InTe, (110)-oriented slab, thickness of about 11 Å, with substitution of the outermost In by Pb; DFT (PBE); WF: 3.96 eV
ordered InSe₀.₅S₀.₅ (P3m1), 2D sheet, 4-layer; HSE06@PBE (remark: doubtful); E_vac − E_VBM: 5.86 eV
Ga₂AlAs₃ (Imm2), tellurium on the arsenic site (next to 2 Al and 2 Ga), 1-in-15 replacement; MACE-MPA-0+D3(BJ) (machine-learned potential); substitution energy E_sub: 0.28 eV
Cs₃Rb₃Cl₃IBr₂ (Cmm2), tellurium on the bromine site, 1-in-6 replacement; PET-OMat-S (machine-learned potential); substitution energy E_sub: 2.79 eV
L10 NiPd, (110) facet, 3.8-Å-thick slab; DFT (r2SCAN); WF: 4.97 eV
GeSiN2O (Cc), (010) surface, 8.6 Å film; PBE+D3(BJ); calculated band gap: 2.31 eV
ThGeSe (I4/mmm), indium on the germanium site, 1-in-10 replacement; DFT (r2SCAN) (remark: doubtful); substitution energy E_sub: 0.80 eV
CuAl₂SiN₄ (P6̄m2), (112̄0) facet, 7.9-Å-thick slab; DFT (PBEsol); calculated band gap: 0.00 eV
InGa5P6 (Cm); HSE06@PBE; calculated band gap: 2.22 eV
AlCl₃ (C2/m); hybrid DFT (HSE06); calculated band gap: 6.53 eV
cubic spinel ZnGa₂O₄; DFT (PBE); volume per atom: 10.8 Å3/atom
orthorhombic tridymite (SiO₂) (C222₁), neutral silicon vacancy, 36-atom host supercell; hybrid DFT (HSE06); calculated largest gap near E_F: 3.156 eV; calculated HOMO-LUMO gap: 2.986 eV; total spin moment per cell: 4 Bohr magnetons; largest on-site spin moment: 0.751 Bohr magnetons; vs measured: undoped SiO2 (phase not stated): band gap 9.0 eV (300 K)
Sb₂Te₃ (R3̄m), 2D sheet, 2-layer; PBE+D3(BJ); mean nearest-neighbour distance: 3.022 angstrom; geometric thickness (center to center of the outermost atoms): 17.36 angstrom; average interlayer spacing: 9.992 angstrom
CoPdNi₂ (C2/m), (010) facet, 3.9-Å-thick slab; DFT (PBE); near-Fermi-level density of states (DOS, window half-width ≈ 0.2 eV): 1.517 states/eV per atom; spin polarization near the Fermi level: -76.40 %; largest on-site spin moment: 2.017 Bohr magnetons
CaMgF₄ (Cmmm), (010) facet, 10.7-Å-thick slab; LAK (remark: doubtful: it includes the strain energy of another functional's geometry); E_surf: 0.72 J/m²
HfTaC₂ (R3̄m), neutral carbon vacancy (next to 6 Hf), 32-atom host supercell; WC; near-Fermi-level density of states (DOS, window half-width ≈ 0.4 eV): 0.274 states/eV per atom